Crystal & Symmetry & System & Functional & Remark & net spin moment [μ_B/atom] \\
\hline
UPd2Si2 & I4/mmm & - & HISS & - & 0.00 \\
Rb₂VBr₅ & I4mm & under uniaxial strain of -1.6% in the [001] direction & r2SCAN meta-GGA & - & 0.25 \\
Rh₆CoPt & Cmmm & - & HSE06 hybrid DFT & - & 0.60 \\
Co4Fe2PtNi3 & P4mm & - & r2SCAN meta-GGA & - & 1.58 \\
Sr₂LuFeO₆ & Fm3̄m & biaxial ε∥ = +1%, (001) plane & r2SCAN meta-GGA & not the ground state & 0.30 \\
FeSi₂ & P6/mmm & - & PBEsol+SOC & - & 0.82 \\
Zr₂FeN & P6₃/mmc & - & TM & - & 0.26 \\
CoGa₂S₄ & P3̄m1 & - & rVV10 & - & 0.14 \\